crystal; case; theory; remark; Rh 3d5/2 core-level binding energy relative to E_F (calibrated against one experimental peak) [eV]; rhodium 3d5/2 core-electron binding energy shift (ΔCEBE) from the same level in the substrate [eV]; initial-state Rh 3d5/2 chemical shift referenced to the substrate signal [eV]; Rh 3d5/2 XPS shift due to final-state effects, measured from the substrate's own peak [eV]
bare Rh(111); "surface Rh atom (bonded to H and 9 Rh, and to C of the adsorbate; 0.1 Å above the adsorbate-free surface's top heavy atom) beside reacted AlMe2Cl (split into CH3AlCl (on Rh) and CH3 (on Rh)), coverage 1.01 per nm²"; r²SCAN ΔSCF on r²SCAN+rVV10 geometries; "its lab check passed, but had no case like this; other products may be lower"; 307.09; -0.13; -0.24; 0.11